DFT results

CCSD(T)//PBE0-D3(BJ) run on the gas-phase reaction SiH3(NHtBu) → SiH3(NH2) + Me2C=CH2 (remark: not checked against measurements) finished: enthalpy of reaction at 298 K = 62.0 kJ mol⁻¹
DFT (r2SCAN) run on diamond (C), Be_C defect finished: QTAIM charge of the Be atom with the defect in the +1 charge state = 1.63 e, QTAIM charge of the Be atom with the defect in the -1 charge state = 1.62 e, QTAIM charge of the Be atom with the defect in the -2 charge state = 1.62 e